According to PBE0-D3(BJ) on r2SCAN+rVV10 geometries, the reaction Si-OH + HF → Si-F + H2O of one molecule with one Si-OH bond in amorphous SiO2 network averaging 1/6 OH group per Si atom (model stoichiometry Si36O75H6) (for cleavage of one typical Si–O bond of length 1.61 Å, Si center bound to 4 O, departing O bound to 1 H and 1 Si, Si–O–H angle 124°) (remark: the glass is a bond-switching model) has a theoretical band gap Eg at Γ of the pristine host (no molecule present) of 8.20 eV, a theoretical Eg(Γ) of the cell in the reactant complex of 8.26 eV and a theoretical Eg(Γ) of the product cell of 8.23 eV.